Computed values

In1 Na3 O8 P2 (#12), substitutional selenium on the oxygen site (site 3 of 3), 1 out of 24 / r2SCAN+D3(BJ)-ATM / ΔE_sub 4.23 eV